Computed values

RPBE run on LiCu2Si (Fm-3m), (110) surface finished: adsorption energy of H by RPBE = -0.39 eV
perturbation theory (r²SCAN) run on Rb2SnP2 (Ibam) finished: electronic permittivity, as AMSET was given it = 5.2
r²SCAN run on lead bismuth oxyiodide (Cmcm) finished: density = 8.35 g/cm³, energy above competing phases = -49 meV/atom, cohesive energy = 3.63 eV/atom
r²SCAN+rVV10 run on LiSnF3 (R3m) finished: density = 4.70 g/cm³, energy above competing phases = 15 meV/atom, cohesive energy = 4.28 eV/atom
HSE06 run on Ca3Ag2Zn2P4 (P-3m1) finished: volume = 20.5 Å³ per atom
Boltzmann equation in r²SCAN run on Li4Ta3NbO12 (R3) finished: share of the lattice thermal conductivity that is tunnelling between modes at 300 K by the Boltzmann equation in r2SCAN = 13.00 %, ratio of the best direction's lattice thermal conductivity to the worst's at 300 K by the Boltzmann equation in r2SCAN = 1.21, lattice thermal conductivity in its worst direction at 300 K by the Boltzmann equation in r2SCAN = 4.28 W/(m K), mean width of the phonons, as a share of their frequency, at 300 K by the Boltzmann equation in r2SCAN = 2.70 %, mean lattice thermal conductivity in r2SCAN at 300 K = 4.59 W/(m K)
r²SCAN run on Mn2Co3Al (P-3m1), (10-13) slab finished: work function = 4.46 eV
r²SCAN run on Ti2Nb5Mo4 (I4/mmm) finished: energy of formation = -0.06 eV per atom
r²SCAN run on VCrAs2 (Pmc21) finished: volume = 16.4 Å³ per atom
r²SCAN run on PaV3O6 (R3) finished: net moment = 0.20 μB per atom
a fit to the RPA's screening (on r²SCAN's bands) run on Ca3BN3 (P4/mmm) finished: inverse range of the screening = 1.34 Å⁻¹
r²SCAN run on CrTi2Te4 (C2/m) finished: energy of formation = -0.74 eV per atom
r²SCAN+rVV10 run on Cu2SiTe2Se (Cmc21) finished: bulk modulus = 65 GPa
r²SCAN+rVV10 run on KC3O5N4H (P-1) finished: bulk modulus = 24 GPa
r²SCAN run on Ruddlesden-Popper Sr2NdMn2O7 finished: bulk modulus = 159 GPa
Boltzmann transport at a constant relaxation time (r²SCAN's bands fitted to HSE06's, with spin-orbit coupling) run on Na2PdO2 (Immm), temperature: 600, bands: hse06, doping: 19 finished: Seebeck coefficient with 10¹⁹ electrons per cm³ at 600 K from the bands alone = -477 μV/K, conductivity mass with 10¹⁹ electrons per cm³ at 600 K = 1.09 mₑ, complexity factor with 10¹⁹ electrons per cm³ at 600 K = 2.6, peak power factor with electrons at 600 K for 10 fs = 32.4 μW/(cm K²), peak power factor with electrons at 600 K for 10 fs along the best axis = 67.0 μW/(cm K²), ratio of the best axis's peak power factor with electrons at 600 K to the worst axis's at that doping = 9.1
Boltzmann equation in r²SCAN run on MnSc2O4 (Fd-3m) (remark: without scattering by spins) finished: ratio of the best direction's lattice thermal conductivity to the worst's at 300 K by the Boltzmann equation in r2SCAN = 1.00, lattice thermal conductivity in its worst direction at 300 K by the Boltzmann equation in r2SCAN = 17.22 W/(m K), mean lattice thermal conductivity at 300 K by the Boltzmann equation in r2SCAN = 17.22 W/(m K)
a thermal average over PBEsol's bands (fitted to HSE06's) run on Al5As3Se3 (Pmm2) finished: electrons' conductivity mass on HSE06's bands = 0.393 mₑ
r²SCAN run on Sc2Rh3Au3 (Pmmm) finished: energy of formation = -0.71 eV per atom
r²SCAN run on Gd4Te7 (P-42m) (remark: the magnetic order is undecided) finished: net moment = 0.00 μB per atom
r²SCAN+rVV10 run on PdSeS (P212121) finished: lattice thermal conductivity in its best direction at 300 K by the Boltzmann equation in r2SCAN = 19.69 W/(m K)
r²SCAN run on Zr3AlN (Pm-3m) finished: volume = 17.7 Å³ per atom
G0W0@r²SCAN run on ordered Zr0.75Ti0.25N (Pm-3m) finished: lifetime of electrons at 2 eV by G0W0 = 4.2 fs, inelastic mean free path of electrons at 2 eV by G0W0 = 2.0 nm, inelastic mean free path of electrons at 5 eV by G0W0 = 1.0 nm, lifetime of holes at 2 eV by G0W0 = 4.3 fs, inelastic mean free path of holes at 2 eV by G0W0 = 3.8 nm
r²SCAN+rVV10 run on Sr10Bi4O3 (I4/mmm) finished: volume = 29.0 Å³ per atom